Computed values

aluminum (111) surface, bare before adsorption, with 7.3 × 10¹⁴ O atoms/cm² adsorbed, reaction O(g) → O(surface), cell area 0.83 nm² by r²SCAN+rVV10 (remark: this method missed its lab check) -> integral reaction energy at this coverage, averaged from zero coverage -7.72 eV